DFT results

Calculations on the reaction acetone → C3H5O* + H* (by C-H scission) on bare W(110) surface (lateral cell area 1.13 nm², under 10 Pa of gas) with transition-state theory on rev-vdW-DF2//r2SCAN+rVV10 (remark: this method missed its lab check on sticking probabilities) yield a log10 of the rate constant of the reverse reaction in s⁻¹ at 250 °C of 3.9 and a base-10 logarithm of the reactive sticking coefficient, 250 °C of 0.0.